According to r²SCAN+rVV10, LiCa₈Mn₁₅Sb₁₆ (Cm) has a net spin moment of 0.12 μB per atom.
According to r²SCANh, Be₁₅GeSi₁₆As₃₂ (I4̄) has a net spin moment of 0.00 μB per atom.
At the DFT (r2SCAN) level, Mg₄In (I4/m) shows a net spin moment of 0.00 μB per atom.
At the HSE06+D3 level, Ge2TeSe (R-3m) shows a net spin moment of 0.00 μB per atom.
According to DFT (r2SCAN), niobium monohydride (NbH) (Cccm) has a net spin moment of 0.00 μB per atom.
At the DFT (r2SCAN) level, Ba₃Rh₂Zn₇ (I4/mmm) shows a net spin moment of 0.00 μB per atom.
According to r²SCAN+rVV10, CaGa4 (I4/mmm) has a net spin moment of 0.00 μB per atom.
According to HSE06+D3, GaAlSbAs (R3m) has a net spin moment of 0.00 μB per atom.
According to DFT (r2SCAN), Li₄Fe₃Cr₃Sb₂O₁₆ (Cm) (remark: the magnetic order is undecided) has a net spin moment of 0.00 μB per atom.
At the DFT (r2SCAN) level, V6GeAs (Pm-3) shows a net spin moment of 0.00 μB per atom.
According to DFT (r2SCAN), Zr₁₆SnSi₇ (I422) has a net spin moment of 0.00 μB per atom.
According to hybrid DFT (HSE06), B3 aluminum phosphide has a net spin moment of 0.00 μB per atom.